CuSe₂O₅ (C2/c, monoclinic), +1.5% biaxial strain in the (010) plane | r²SCAN+D3(BJ) (remark: not the ground state; doubtful) | calculated band gap: 0.92 eV
BAl₇N₈ (Pm, monoclinic) | GGA-PBE (remark: without LO-TO splitting) | highest zone-center phonon: 937 cm-1
Sn4Cd2Se3Te3 (P2/m), at 4 GPa | LDA | calculated band gap: 0.00 eV
TiSi2O6 (C222) | r²SCAN | calculated band gap: 4.52 eV